Computed values

compound & space group & case & theory & remark & calculated smallest direct gap [eV] \\
\hline
Sr2AlGeAs & P21/m & (100) surface, 14.6 Å film & optB86b-vdW & doubtful: the gap is so narrow that the bands may be crossed or inverted & 0.254 \\
CaMgP2Se6 & R3 & two-dimensional (2D) nanosheet, 2L & rVV10 & - & 1.971 \\